Formula, Symmetry, System, Method, Result
inverse Heusler Fe₂CoGe, -, -, PBEsol+DMFT, largest long-lived d-shell local moment in the paramagnetic state 2.491 Bohr magnetons; largest instantaneous d-shell magnetic moment 2.708 Bohr magnetons
hexagonal AgNiIn₂, P6̄m2, -, PBEsol+DMFT, largest long-lived d-shell local moment in the paramagnetic state 0.089 Bohr magnetons; largest instantaneous d-shell magnetic moment 0.947 Bohr magnetons; mass enhancement m*/m 1.240
tetragonal ScHfRuCo, P4mm, -, PBEsol+DMFT, largest long-lived d-shell local moment in the paramagnetic state 0.234 Bohr magnetons; largest instantaneous d-shell magnetic moment 1.452 Bohr magnetons; mass enhancement m*/m 1.391
tetragonal PtCo₄, I4/m, -, PBEsol+DMFT, largest long-lived d-shell local moment in the paramagnetic state 0.827 Bohr magnetons; largest instantaneous d-shell magnetic moment 1.645 Bohr magnetons; mass enhancement m*/m 2.273
monoclinic Na₂TiCrSe₄, P2/m, -, PBEsol+DMFT, largest long-lived d-shell local moment in the paramagnetic state 3.518 Bohr magnetons; largest instantaneous d-shell magnetic moment 3.696 Bohr magnetons
cubic Ti₃Zn, Pm3̄m, -, PBEsol+DMFT, largest long-lived d-shell local moment in the paramagnetic state 0.264 Bohr magnetons; largest instantaneous d-shell magnetic moment 1.719 Bohr magnetons; mass enhancement m*/m 1.285
tetragonal Y₂FeAg, P4/mmm, -, PBEsol+DMFT, largest long-lived d-shell local moment in the paramagnetic state 0.556 Bohr magnetons; largest instantaneous d-shell magnetic moment 1.816 Bohr magnetons; mass enhancement m*/m 1.431
tetragonal Fe₂KSe₂, I4/mmm, -, PBEsol+DMFT, largest long-lived d-shell local moment in the paramagnetic state 2.624 Bohr magnetons; largest instantaneous d-shell magnetic moment 2.821 Bohr magnetons
TaTiW2, P4/mmm, 1 + 1 superlattice, PBEsol+DMFT, largest long-lived d-shell local moment in the paramagnetic state 0.140 Bohr magnetons; largest instantaneous d-shell magnetic moment 1.589 Bohr magnetons; mass enhancement m*/m 1.048
Hf4Mo, C2/m, -, PBEsol+DMFT, largest long-lived d-shell local moment in the paramagnetic state 0.093 Bohr magnetons; largest instantaneous d-shell magnetic moment 1.733 Bohr magnetons; mass enhancement m*/m 1.025
orthorhombic Co₄Fe₂AlGa, Pmmn, 2/2 SL, PBEsol+DMFT, largest long-lived d-shell local moment in the paramagnetic state 2.564 Bohr magnetons; largest instantaneous d-shell magnetic moment 2.774 Bohr magnetons
MgCoPtSi2, C2/m, 1 + 1 superlattice, PBEsol+DMFT, largest long-lived d-shell local moment in the paramagnetic state 0.185 Bohr magnetons; largest instantaneous d-shell magnetic moment 1.326 Bohr magnetons; mass enhancement m*/m 1.260
MoWB2O8, P-4, 2 + 2 superlattice, PBEsol+DMFT, largest long-lived d-shell local moment in the paramagnetic state 1.512 Bohr magnetons; largest instantaneous d-shell magnetic moment 2.021 Bohr magnetons
tetragonal FeCoNi₂, P4/mmm, -, PBEsol+DMFT, largest long-lived d-shell local moment in the paramagnetic state 2.296 Bohr magnetons; largest instantaneous d-shell magnetic moment 2.611 Bohr magnetons
tetragonal vanadium disilicide, I4/mmm, -, PBEsol+DMFT, largest long-lived d-shell local moment in the paramagnetic state 0.166 Bohr magnetons; largest instantaneous d-shell magnetic moment 1.832 Bohr magnetons; mass enhancement m*/m 1.187
AlB2-type niobium diboride, P6/mmm, -, PBEsol+DMFT, largest long-lived d-shell local moment in the paramagnetic state 0.100 Bohr magnetons; largest instantaneous d-shell magnetic moment 1.676 Bohr magnetons; mass enhancement m*/m 1.062
Fe3Co2Ir2Cu, P4mm, 1 + 1 superlattice, PBEsol+DMFT, largest long-lived d-shell local moment in the paramagnetic state 2.450 Bohr magnetons; largest instantaneous d-shell magnetic moment 2.710 Bohr magnetons
orthorhombic HfTi₂AlN, Cmcm, -, PBEsol+DMFT, largest long-lived d-shell local moment in the paramagnetic state 0.118 Bohr magnetons; largest instantaneous d-shell magnetic moment 1.586 Bohr magnetons; mass enhancement m*/m 1.144
tetragonal MnSnNi₆, P4/mmm, 1/1 SL, PBEsol+DMFT, largest long-lived d-shell local moment in the paramagnetic state 3.369 Bohr magnetons; largest instantaneous d-shell magnetic moment 3.569 Bohr magnetons
rhombohedral niobium disulphide, R3m, -, PBEsol+DMFT, largest long-lived d-shell local moment in the paramagnetic state 0.264 Bohr magnetons; largest instantaneous d-shell magnetic moment 1.695 Bohr magnetons; mass enhancement m*/m 1.146
MnPdAl2, P4/mmm, -, PBEsol+DMFT, largest long-lived d-shell local moment in the paramagnetic state 2.146 Bohr magnetons; largest instantaneous d-shell magnetic moment 2.679 Bohr magnetons
orthorhombic Fe₆AlGa, Pmmn, 2/2 SL, PBEsol+DMFT, largest long-lived d-shell local moment in the paramagnetic state 2.243 Bohr magnetons; largest instantaneous d-shell magnetic moment 2.556 Bohr magnetons
tetragonal Fe₆SiGe, P4̄m2, 2/2 SL, PBEsol+DMFT, largest long-lived d-shell local moment in the paramagnetic state 1.357 Bohr magnetons; largest instantaneous d-shell magnetic moment 2.131 Bohr magnetons; mass enhancement m*/m 3.075
Mn2CoRhZn4, P4/mmm, 2 + 2 superlattice, PBEsol+DMFT, largest long-lived d-shell local moment in the paramagnetic state 3.439 Bohr magnetons; largest instantaneous d-shell magnetic moment 3.581 Bohr magnetons